Simulation summary

BCl3 + PH3 → BCl2PH2 + HCl (gas-phase protonolysis) by transition-state theory with Eckart tunneling on ωB97M-V//ωB97X-D3(BJ) (remark: this method missed its lab check on rates) → log10 of the per-collision reaction probability at 100 °C in the high-pressure limit -22.8, log10 of the per-collision reaction probability at 200 °C in the high-pressure limit -18.8, log10 of the per-collision reaction probability at 300 °C in the high-pressure limit -16.1, log10 of the per-collision reaction probability at 400 °C in the high-pressure limit -14.1
GaAs (gallium arsenide), tantalum incorporated on the gallium sublattice, [defect] = 1×10²⁰ cm⁻³, q = +2, ignoring scattering from mobile carriers by r²SCAN + T-matrix and Boltzmann transport (remark: this method missed its lab check on dopants that give free carriers; the defect's scattering is probably a little low) → mean phonon relaxation rate due to defect scattering at 0.5 THz 0.086 ns⁻¹, mean phonon relaxation rate due to defect scattering at 1 THz 2.0 ns⁻¹, mean phonon relaxation rate due to defect scattering at 1.5 THz 25 ns⁻¹, mean phonon relaxation rate due to defect scattering at 2 THz 92 ns⁻¹, mean phonon relaxation rate due to defect scattering at 3 THz 53 ns⁻¹, mean phonon relaxation rate due to defect scattering at 4 THz 68 ns⁻¹
α-cristobalite SiO2(101) with 4.9 single silanols per nm², O atom (in C2H6O3P; bonded to C and P; one of 2 alike) of the adsorbed product of the step O-H* + PO(OMe)3 → O-PO(OMe)2* + MeOH, coverage 0.61 per nm² by r²SCAN on r²SCAN+rVV10 geometries (remark: the product may have lower forms) → Bader atomic charge q(O) in the electronic ground state -1.34 e, final-state Bader charge of O, including the core-hole charge -0.75 e, Bader electron gain ΔN of the adsorbate in response to core ionization (overestimates the transferred charge) 0.11, full span of initial-state O 1s XPS shifts within the set of like atoms (highest − lowest) 0.08 eV
SiH3CH3* → SiH2CH3* + H* on Ni/Si-terminated NiSi(111) with 1.9 acac per nm², 1.54 nm² cell, acac: acetylacetonate by RPBE//rev-vdW-DF2 (remark: the reactant is unbound in this method, so this means little) → E_a from the adsorbed reactant 0.40 eV
silicon nitride wet-etch step in which water, aided by NH3, cleaves the Si-N bond of the model cluster Si(NHSiH3)(OH)2-NHSiH3 in aqueous solution, 3 extra explicit H2O, [etchant] = 1 M, associative pathway by PBE0-D3(BJ)/SMD//B3LYP-D4 (remark: this method missed its lab check; in ωB97M-V/SMD it lies below a neighboring minimum, so is no barrier from that side) → ΔG‡ for Si-N bond cleavage via TS3 measured from the separated reactants at 25 °C 37.8 kJ mol⁻¹
bulk crystalline LaCl3 (space group P63/m), etch reaction LaCl3(s) + 3 CH3OH(g) → La(OCH3)3(g) + 3 HCl(g) by RPBE//r²SCAN+rVV10 (remark: only r2SCAN+rVV10 has a lab check's verdict) → net reaction energy per atom removed 3.22 eV
short-circuited CoAl(001)/Zn0.67Mg0.33O(0001)/CoAl(001) capacitor with a wurtzite film and Al-terminated electrodes, 8 cation monolayers (ML), ordered zigzag-chain arrangement of the rarer cation, CsCl-type CoAl lattice-matched to the film by strain, one domain by LDA on r²SCAN+rVV10 geometries (remark: the same calculation in r2SCAN+rVV10 missed its lab check; an interface reacted; sensitive to the k-mesh; carriers spilled into the film in r2SCAN+rVV10, so barriers and fields reflect a pinned band edge, not the interface; includes any change in the interface's bonding) → n-type Schottky barrier for P away from the electrode relative to P toward it 0.21 eV
missing O atom with H added, near the boundary of amorphous HfO2 on amorphous SiO2, d_int = 2.0 Å (in a-HfO2, from interface #1) by TASK (remark: one site in one model; a metastable level in HSE06; the glass itself may hold the carrier; includes a wider rearrangement of the stack; the same calculation in HSE06 missed its lab check) → ε(-1/-2) − E_VBM, a-HfO2 4.46 eV, ε(-2/-3) − E_VBM, a-HfO2 4.43 eV
initially bare rutile GeO2(110), after replacing 5.6 O per nm² by S, 1.07 nm² cell by HSE06//r²SCAN+rVV10 (remark: a rebuilt layer, which a real surface needn't reach; sensitive to the slab's thickness) → modification-induced vacuum level shift, measured against the potential deep inside the slab -0.20 eV
gaseous FeTi2(OiPr)9Cl, from the crystal with space group P-1, 2 formula units per primitive cell, an ordered model of a disordered crystal by r²SCAN on an unrelaxed geometry taken from a crystal → relative energy of S = 1, referenced to S = 2 111 kJ mol⁻¹, relative energy of S = 0, referenced to S = 2 212 kJ mol⁻¹, relative energy of S = 3, referenced to S = 2 244 kJ mol⁻¹, relative energy of S = 4, referenced to S = 2 677 kJ mol⁻¹, relative energy of S = 5, referenced to S = 2 1169 kJ mol⁻¹
a-TiSi2O6, reaction Ti-O + NH3 → Ti-NH2 + H-O of one molecule with one Ti-O bond, at a representative 1.79 Å Ti–O bond, with the attacked Ti coordinated by 4 O, and the leaving O by 1 Si and 1 Ti at 129° to that bond by transition-state theory on r²SCAN+rVV10 (remark: not checked against measurements; a learned potential made the glass; other bonds change too; the search is unsure in glasses with a metal; the attacked bond doesn't fully break; no tunnelling or back reaction) → reaction rate per bond at 400 °C in equilibrium with a gas reservoir at 1 bar (log10 of the value in s⁻¹) -2.8, reaction rate per bond at 900 °C in equilibrium with a gas reservoir at 1 bar (log10 of the value in s⁻¹) 1.1
dissociation of adsorbed (CH3)3CNH2 into adsorbed CH3C(CH2)(CH3)NH2 and H on Cl-precovered Mo(110) (8.0 Cl atoms per nm²), simulation cell of 1.12 nm² in the surface plane by r²SCAN+rVV10//rev-vdW-DF2 (remark: the same calculation in rev-vdW-DF2 missed its lab check on clean surfaces' barriers; the layer rearranges into a higher form than its reference, and a lower one may exist; the barrier may be too high, as the path starts above the reactants' lowest state) → E_a from the adsorbed reactant 1.29 eV
subsurface interstitial F under the Al-terminated NiAl(100) surface, the most weakly bound atom of an adsorbed layer of 10.6 F atoms/nm² (7 per cell), with the others left on the surface, most stable site 2.15 to 4.3 Å deep by BEEF-vdW on rescaled rev-vdW-DF2 geometries (remark: the same calculation in rev-vdW-DF2 missed its lab check on pure metals; reference state: metastable, as a structure with a displaced host atom lies lower) → energy relative to the F adatom 4.36 eV
the gas-phase abstraction Ti(CH3)2Cp2 + Cl → Ti(CH2)(CH3)Cp2 + HCl by transition-state theory with Eckart tunneling on r²SCAN-D4//ωB97X-D3(BJ) (remark: not checked against measurements; in ωB97M-V at 300 °C it's limited by collisions, so only an upper bound; overstated, as the saddle lies below the reactants) → base-10 logarithm of the limiting high-pressure rate constant k_∞ in cm³ molecule⁻¹ s⁻¹ at 100 °C -9.4, base-10 logarithm of the limiting high-pressure rate constant k_∞ in cm³ molecule⁻¹ s⁻¹ at 200 °C -9.3, base-10 logarithm of the limiting high-pressure rate constant k_∞ in cm³ molecule⁻¹ s⁻¹ at 300 °C -9.3, base-10 logarithm of the limiting high-pressure rate constant k_∞ in cm³ molecule⁻¹ s⁻¹ at 400 °C -9.3
zinc-blende CdTe (space group F-43m), interstitial Ti, in the growth that favours it most, with chemical potentials relative to the elements of -0.69 eV for Ti by r²SCAN+rVV10 with HSE06 band edges (remark: a lower state may be missing; an unsure finite-size correction; not checked against measurements) → formation energy at the VBM for charge state +3 -0.30 eV
reactant complex of the gas-phase ligand exchange Ti(CH3)2Cp2 + AlCl3 → Ti(CH3)2CpCl + AlCpCl2, total electron spin 0 by ωB97M-V//ωB97X-D3(BJ) (remark: not checked against measurements) → H − H(separated reactants) at 298 K -92.3 kJ mol⁻¹